Computed values

the reaction Ti(N(CH3)2)(Cp)* → Ti(Cp)* + N(CH3)2* on Al-terminated Al3Ti(110) by rev-vdW-DF2 (remark: this method missed its lab check; the program warned about an electronic state) -> activation barrier relative to the adsorbed reactant 0.88 eV
surface reaction Co(CH2CHCH2)_ads → Co(CH2CHCH)_ads + H_ads on CoAl(110), Al/Co termination by optB88-vdW//rev-vdW-DF2 (remark: the same calculation in rev-vdW-DF2 missed its lab check; the program warned about an electronic state) -> activation barrier relative to the adsorbed reactant 0.62 eV
dissociation of adsorbed CH2C into adsorbed CH2 and adsorbed atomic carbon on the Si-terminated (111) surface of C54 TiSi2 by rev-vdW-DF2 (remark: this method missed its lab check) -> activation barrier relative to the adsorbed reactant 1.28 eV
reaction Rh(acac)(cod)* → Rh(CH3C(O)CHC(CH2)O)(cod)* + H* on Rh(111) precovered with 3.8 NH per nm², 1.57 nm² cell, acac: acetylacetonate, cod: 1,5-cyclooctadiene by rev-vdW-DF2 (remark: this method missed its lab check on clean surfaces' barriers; the barrier may be too high, as the path starts above the reactants' lowest state) -> activation barrier relative to the adsorbed reactant 0.75 eV, transition-state energy relative to that on the clean surface, both referenced to the gas phase 1.08 eV
elementary reaction *Al(Me-amd)(CH3)2 → *Al(Me-amd)(CH3) + *CH3 on NiAl(110) (Al/Ni termination), Me-amd: N,N'-dimethylacetamidinate by RPBE//rev-vdW-DF2 (remark: the reactant is unbound in this method, so this means little) -> activation barrier relative to the adsorbed reactant 0.20 eV
the reaction CH2CHCC* → CHCHCC* + H* on Mo(321) by r2SCAN+rVV10//rev-vdW-DF2 (remark: the same calculation in rev-vdW-DF2 missed its lab check) -> activation barrier relative to the adsorbed reactant 0.59 eV
dissociation of adsorbed SiCl2F into SiCl2* and F* on Si-terminated TaSi2(10-12) by RPBE//rev-vdW-DF2 (remark: the saddle has no imaginary mode on a rigid slab) -> activation barrier relative to the adsorbed reactant 0.24 eV
surface reaction CH3CH(CH2)CH3_ads → CH3CH(CH2)CH2_ads + H_ads on IrAl(110), Al/Ir termination by optB88-vdW//rev-vdW-DF2 (remark: the same calculation in rev-vdW-DF2 missed its lab check) -> activation barrier relative to the adsorbed reactant 0.59 eV
reaction Ru(EtCp)2* → Ru(EtCp)* + (EtCp)* on Ru(0001) precovered with 5.0 H per nm², slab area 1.59 × 10⁻¹⁴ cm² per cell by optB88-vdW//rev-vdW-DF2 (remark: the same calculation in rev-vdW-DF2 missed its lab check on clean surfaces' barriers; the search may have missed a lower arrangement of the layer; a lower path, on which other bonds change too, may exist; the path may rise further; only an estimate, as no saddle converged) -> activation barrier relative to the adsorbed reactant 1.78 eV, transition-state energy relative to the gas-phase reactant 0.33 eV
the reaction MoH(Cp)* → MoH* + (Cp)* on Si-terminated Mo3Si(110) by optB88-vdW//rev-vdW-DF2 (remark: the same calculation in rev-vdW-DF2 missed its lab check) -> activation barrier relative to the adsorbed reactant 2.35 eV
elementary step cyclo[CH(SiCl2)CHCHCHCH]* → cyclo[CH(SiCl)CHCHCHCH]* + Cl* over Si-terminated MoSi2(112) (tetragonal phase) by optB88-vdW//rev-vdW-DF2 (remark: the same calculation in rev-vdW-DF2 missed its lab check; the surface itself rearranges) -> activation barrier relative to the adsorbed reactant 0.78 eV
decomposition of surface-bound Ir(CH2CHCH2)2 to surface-bound Ir(CH2CHCH2)(CH2CCH2) and hydrogen adatom on Ir(211) by r2SCAN+rVV10//rev-vdW-DF2 (remark: the same calculation in rev-vdW-DF2 missed its lab check) -> activation barrier relative to the adsorbed reactant 0.57 eV
surface reaction Ta(CH3)3Cl(a) → Ta(CH3)3(a) + Cl(a) on the N termination of ε-TaN(10-11) by r2SCAN+rVV10//rev-vdW-DF2 (remark: the same calculation in rev-vdW-DF2 missed its lab check) -> activation barrier relative to the adsorbed reactant 0.12 eV
the reaction CH3C(C)O* → CH3CO* + C* on Co(0001) by optB88-vdW//rev-vdW-DF2 (remark: the same calculation in rev-vdW-DF2 missed its lab check) -> activation barrier relative to the adsorbed reactant 0.81 eV
iodine transfer from adsorbed SiI3CH3 to the Si-terminated TiSi(210) surface (b < c < a setting) to form adsorbed SiI2CH3 by RPBE//rev-vdW-DF2 (remark: an adsorbate has partly split; the saddle is mainly another motion than the bond's breaking; the top lies below the separated reactants or products) -> activation barrier relative to the adsorbed reactant -0.03 eV
the reaction Ti(NH2)(Cp)* → Ti(Cp)* + NH2* on N/Ti-terminated TiN(100) by r2SCAN+rVV10//rev-vdW-DF2 (remark: the same calculation in rev-vdW-DF2 missed its lab check) -> activation barrier relative to the adsorbed reactant 1.76 eV
the reaction C2H5* → CH3CH* + H* on Al-terminated θ-CuAl2(001) by optB88-vdW//rev-vdW-DF2 (remark: the same calculation in rev-vdW-DF2 missed its lab check) -> activation barrier relative to the adsorbed reactant 1.52 eV
elementary step SiHCl2* + * → SiHCl* + Cl* on tetragonal WSi2(112) with Si termination by rev-vdW-DF2 (remark: this method missed its lab check; the surface itself rearranges) -> activation barrier relative to the adsorbed reactant 0.53 eV
CH3CHCH2* dissociation to CH3CHCH* and H* on the Mo/N termination of β-Mo2N(001) by r2SCAN+rVV10//rev-vdW-DF2 (remark: the same calculation in rev-vdW-DF2 missed its lab check) -> activation barrier relative to the adsorbed reactant 0.51 eV, transition-state energy relative to the gas-phase reactant -1.21 eV
reaction SiCl3N(CH3)2* → SiCl2N(CH3)2* + Cl* on Si-terminated ZrSi2(021) (axes c < a < b) by optB88-vdW//rev-vdW-DF2 (remark: the same calculation in rev-vdW-DF2 missed its lab check) -> activation barrier relative to the adsorbed reactant 0.50 eV, transition-state energy relative to the gas-phase reactant -0.32 eV
decomposition of surface-bound SiH2F2 to surface-bound SiH2F and fluorine adatom on W(110) by rev-vdW-DF2 (remark: this method missed its lab check; it probably has a faster way to split) -> activation barrier relative to the adsorbed reactant 0.41 eV, transition-state energy relative to the gas-phase reactant -1.86 eV
splitting of surface-bound NiF into adsorbed nickel and fluorine atoms on Si-terminated NiSi2(111) by RPBE//rev-vdW-DF2 (remark: the saddle is mainly another motion than the bond's breaking) -> activation barrier relative to the adsorbed reactant 0.02 eV
breakdown of SiICH2CHCH2 already adsorbed on Ni/Si-terminated NiSi(111) into CH2CHCH2* and SiI* by optB88-vdW//rev-vdW-DF2 (remark: the same calculation in rev-vdW-DF2 missed its lab check; the surface itself rearranges) -> activation barrier relative to the adsorbed reactant 0.91 eV
the reaction SiH2* → SiH* + H* on Si-terminated MnP-type RhSi(011) (axes b < a < c) by RPBE//rev-vdW-DF2 (remark: the saddle has no imaginary mode on a rigid slab) -> activation barrier relative to the adsorbed reactant 0.36 eV